First-principles data

Q: What does r2SCAN give for a-InGaZnO4 (cooled at 270 K/ps) with interstitial H (168-atom sample no. 4) (remark: a learned potential made the glass; not checked against measurements; the RPA puts such levels lower in energy)?
A: The (+1/-1) transition level below the conduction band minimum (most stable site for each charge state, hydride only for charge -1) is -0.91 eV and the trap depth below EC of the (+1/-1) level, with the energetically preferred site taken for each charge is -0.56 eV.